DFT results

With LAK, we obtain for Bi3PbIn4 in I4/mcm, tetragonal (cell and coordinates from the r²SCAN meta-GGA) (remark: without dispersion, so weakly bound layers or chains may lie too far apart) a mean Fermi velocity of 7.03 ×10⁵ m/s.
With rev-vdW-DF2, we obtain for an adatom of F on free-standing monolayer GaS (remark: the same atoms are lower as another defect; not checked against measurements) a binding energy of the free neutral atom to the sheet (positive if bound) of 2.60 eV.
Calculations on gaseous Mo(cyclo[C(CHCH3)CHCHCHCHCH])(PhEt) (PhEt: ethylbenzene) with ωB97M-V//ωB97X-D3(BJ) yield a ground-state spin multiplicity of 2.
With DFT-r2SCAN, we obtain for an O atom (bonded to 1 In, 1 Ga and 1 Zn; 3.39 Å from the defect) at interstitial H (charge -1; as a hydroxyl; nearest metals Ga at 2.4 Å, Zn at 2.7 Å, In at 2.7 Å, In at 2.9 Å and Ga at 2.9 Å) in InGaZnO4 (amorphous, low density, 4.75 g/cm³) (remark: such values missed their lab check; a learned potential made the glass; it may ionize in a larger cell; metals trap two of the electrons, and in HSE06 such forms are almost never as stable as charge +1) a quadrupole coupling C_Q of ¹⁷O of 4.87 MHz and a field-gradient asymmetry η of 0.08.
With ωB97X-D3(BJ), we obtain for gaseous BBr (name: boron monobromide) a B-Br distance of 1.888 Å.
With PBE0-D3(BJ)//ωB97X-D3(BJ), we obtain for gaseous WCl3(NH2) (name: amidotrichlorotungsten) (remark: not checked against measurements) a vertical ionization energy of 7.73 eV, an adiabatic ionization energy of 7.30 eV, a vertical electron affinity of 1.10 eV, an adiabatic electron affinity of 1.86 eV and an anion vertical detachment energy of 2.70 eV.
Calculations on the reaction Ru(C2H5)Cp(CO)2* + O* → Ru(CH3CH)Cp(CO)2* + OH* on Ru(0001) precovered with 5.0 O per nm² (supercell area of 1.59 nm²) with r2SCAN+rVV10//rev-vdW-DF2 (remark: the same calculation in rev-vdW-DF2 missed its lab check on clean surfaces' barriers) yield an activation barrier from the separately adsorbed reactants of 1.16 eV.
Calculations on intact adsorbed CF2 on clean (111) surface of iridium (θ = 0.98 nm⁻²) with r2SCAN on r2SCAN+rVV10 geometries yield a work function with the adsorbate of 5.76 eV.
Calculations on Ti(CH3CH(CH3)O)3 adsorbed on Al-terminated γ-TiAl(110) with rev-vdW-DF2 (remark: this method missed its lab check) yield a formation energy (against Ti(s), CH4(g), H2O(g) and H2(g)) of 0.53 eV.
With DFT-r2SCAN, we obtain for Fe substituting for Nb at the (112) coherent twin boundary in Nb in Im-3m, cubic (after a lateral shift from the ideal structure) (remark: not checked against measurements) a segregation energy (on the site nearest the fault plane, negative if bound) of -0.019 eV.
Calculations on an adatom of Ti on free-standing monolayer SnO with DFT-HSE06 (remark: a further charge may be stable) yield a most stable charge with Fermi level in mid gap of 1 e, a highest stable charge of 2 e and a lowest stable charge of 0.00 e.
Calculations on the reaction AlHMe2 → AlMe2* + H* (dissociative adsorption) on adsorbate-free Rh(111) (0.99 nm² supercell) with RPBE//r2SCAN+rVV10 (remark: not checked against measurements; its electronic state is in doubt; other bonds change too; r2SCAN+rVV10's magnetism here may be an artefact) yield a reaction energy (from the separated reactants to the product) of -2.03 eV.
Calculations on CH3N(C)CH2* + O* -> CH3N(C)CH* + OH* on Ni (111) with RPBE//rev-vdW-DF2 (remark: not checked against measurements) yield a reaction energy (each species adsorbed separately) of 0.40 eV.
Calculations on polar orthorhombic (Pca2_1) Hf0.5Zr0.5O2, Sn on 6.25% of cation sites, uncompensated O vacancies on 1.56% of O sites (zero pressure, one Hf15Zr15Sn2O63 SQS) with r2SCAN+rVV10 yield an effective coordination number of O of 3.4 and a mean bond length of O of 2.136 Å.
Calculations on the gas-phase reaction Zr(N(CH3)2)4 → Zr(N(CH3)2)3(CH3N) + CH3 with RPBE//PBE0-D3(BJ) (remark: not checked against measurements) yield a reaction enthalpy at 298 K of 280.3 kJ/mol.
Calculations on an O atom (bonded to 4 Zn; 2.83 Å from the defect) at an O vacancy holding one H (charge -1; as H on metal; the missing O was bonded to 4 Zn; nearest metals Zn at 1.8 Å, Zn at 1.8 Å, Zn at 2.2 Å, Zn at 2.7 Å and Zn at 3.3 Å) in amorphous Ga-Zn oxide (Ga:Zn = 1:5) with DFT-r2SCAN (remark: such values missed their lab check; a learned potential made the glass; metals trap two of the electrons, and in HSE06 such forms are almost never as stable as charge +1; the sign means little, as η is near 1) yield a quadrupole coupling C_Q of ¹⁷O of -2.19 MHz and a field-gradient asymmetry η of 0.91.